r²SCAN gives a neutral vacancy on the ruthenium sublattice (site 4 of 4) in Al8CuCoRu6 (No. 123) (calculated in a cell of 32 atoms) a mean radial displacement of the defect's first coordination shell (positive outward) of -0.009 Å and a maximum atomic displacement in the host lattice of 0.056 Å. r²SCAN gives a neutral vacancy on the silicon sublattice (site 7 of 11) in ordered Ge0.3125Si0.6875 (No. 156) (calculated in a cell of 64 atoms) (remark: doubtful: the cell, or its vacuum, may be too small for this result) a mean radial displacement of the defect's first coordination shell (positive outward) of 0.402 Å and a maximum atomic displacement in the host lattice of 0.679 Å. r²SCAN predicts that a neutral vacancy on the vanadium sublattice in WV6Si (No. 200) (calculated in a cell of 32 atoms) has a mean radial displacement of the defect's first coordination shell (positive outward) of -0.010 Å and a maximum atomic displacement in the host lattice of 0.325 Å. GGA-PBEsol gives a neutral Cr-on-Fe antisite in CrRuFeGe (R3m) (32-atom cell) a mean radial displacement of the defect's first coordination shell (positive outward) of -0.015 Å and a maximum atomic displacement in the host lattice of 0.053 Å. GGA-PBEsol gives a neutral vacancy on the oxygen sublattice (site 2 of 3) in AgRhP2O8 (No. 12) (calculated in a cell of 36 atoms) a mean radial displacement of the defect's first coordination shell (positive outward) of 0.009 Å and a maximum atomic displacement in the host lattice of 0.731 Å. HSE gives a neutral vacancy on the oxygen sublattice (3-fold site) in SrCO3 (No. 44) (calculated in a cell of 30 atoms) a mean radial displacement of the defect's first coordination shell (positive outward) of -0.206 Å and a maximum atomic displacement in the host lattice of 0.206 Å. r²SCAN predicts that a neutral Ag vacancy in Pt3AgZn2 (P4/mmm) (24-atom cell) has a mean radial displacement of the defect's first coordination shell (positive outward) of -0.024 Å and a maximum atomic displacement in the host lattice of 0.042 Å. r²SCAN gives a neutral Zn vacancy (site 2 of 3) in Ca6Zn5Sn (Immm) (24-atom cell) a mean radial displacement of the defect's first coordination shell (positive outward) of 0.009 Å and a maximum atomic displacement in the host lattice of 0.102 Å. r²SCAN predicts that a neutral vacancy on the lanthanum sublattice (site 2 of 2) in La6NSe3S2 (No. 12) (calculated in a cell of 36 atoms) has a mean radial displacement of the defect's first coordination shell (positive outward) of 0.066 Å and a maximum atomic displacement in the host lattice of 0.407 Å. r²SCAN predicts that neutral iodine on the carbon site in Ba2CN2I2 (No. 12) (calculated in a cell of 28 atoms) has a mean radial displacement of the defect's first coordination shell (positive outward) of 0.468 Å and a maximum atomic displacement in the host lattice of 0.512 Å. r²SCAN gives a neutral Se vacancy (site 1 of 2) in Tl2Cu2SnSe4 (Fmm2) (36-atom cell) a mean radial displacement of the defect's first coordination shell (positive outward) of 0.301 Å and a maximum atomic displacement in the host lattice of 0.784 Å. r²SCAN gives neutral zinc on the zirconium site in Bi2ZnZr3Hf3 (No. 157) (calculated in a cell of 27 atoms) a mean radial displacement of the defect's first coordination shell (positive outward) of -0.008 Å and a maximum atomic displacement in the host lattice of 0.166 Å. r²SCAN gives neutral gallium on the indium site (site 1 of 5) in Ga2In5PSb6 (No. 8) (calculated in a cell of 42 atoms) a mean radial displacement of the defect's first coordination shell (positive outward) of -0.136 Å and a maximum atomic displacement in the host lattice of 0.162 Å. r²SCAN gives a neutral vacancy on the nickel sublattice (site 1 of 3) in Ni5V3 (No. 55) (calculated in a cell of 32 atoms) a mean radial displacement of the defect's first coordination shell (positive outward) of -0.026 Å and a maximum atomic displacement in the host lattice of 0.116 Å. r²SCAN gives a neutral vacancy on the calcium sublattice in Cu4RhCa (No. 216) (calculated in a cell of 24 atoms) a mean radial displacement of the defect's first coordination shell (positive outward) of -0.076 Å and a maximum atomic displacement in the host lattice of 0.090 Å. r²SCAN gives a neutral vacancy on the sulfur sublattice in Sc4SeS2 (No. 166) (calculated in a cell of 28 atoms) a mean radial displacement of the defect's first coordination shell (positive outward) of -0.059 Å and a maximum atomic displacement in the host lattice of 0.106 Å. r²SCAN gives a neutral Sn vacancy (site 2 of 3) in CdSn5Te6 (C2/m) (36-atom cell) a mean radial displacement of the defect's first coordination shell (positive outward) of 0.037 Å and a maximum atomic displacement in the host lattice of 0.123 Å. r²SCAN gives a neutral vacancy on the sodium sublattice (8-fold site) in PtNa2Te2 (No. 36) (calculated in a cell of 30 atoms) a mean radial displacement of the defect's first coordination shell (positive outward) of 0.020 Å and a maximum atomic displacement in the host lattice of 0.175 Å. r²SCAN gives a neutral vacancy on the aluminum sublattice (next to 9 Al, 1 Ni and 1 Ru) in Al12NiRu (No. 38) (calculated in a cell of 28 atoms) (remark: doubtful: a label or description may not fit the structure that was computed) a mean radial displacement of the defect's first coordination shell (positive outward) of -0.253 Å and a maximum atomic displacement in the host lattice of 2.517 Å. r²SCAN gives a neutral vacancy on the magnesium sublattice in MgCu4Sn-type Ni4YMg (calculated in a cell of 24 atoms) a mean radial displacement of the defect's first coordination shell (positive outward) of 0.004 Å and a maximum atomic displacement in the host lattice of 0.281 Å. r²SCAN gives a neutral vacancy on the phosphorus sublattice (site 1 of 4) in ordered Ga0.125Al0.875P0.5As0.5 (No. 1) (calculated in a cell of 32 atoms) a mean radial displacement of the defect's first coordination shell (positive outward) of -0.190 Å and a maximum atomic displacement in the host lattice of 0.362 Å. r²SCAN gives a neutral vacancy on the lanthanum sublattice in Al3Ni2La (No. 191) (calculated in a cell of 36 atoms) a mean radial displacement of the defect's first coordination shell (positive outward) of -0.067 Å and a maximum atomic displacement in the host lattice of 0.193 Å. r²SCAN predicts that a neutral vacancy on the chlorine sublattice in TcRb2Cl6 (No. 225) (calculated in a cell of 36 atoms) has a mean radial displacement of the defect's first coordination shell (positive outward) of 0.296 Å and a maximum atomic displacement in the host lattice of 0.296 Å. r²SCAN gives a neutral Zr vacancy (site 1 of 3) in YZr5Zn6 (Immm) (24-atom cell) a mean radial displacement of the defect's first coordination shell (positive outward) of -0.175 Å and a maximum atomic displacement in the host lattice of 0.221 Å.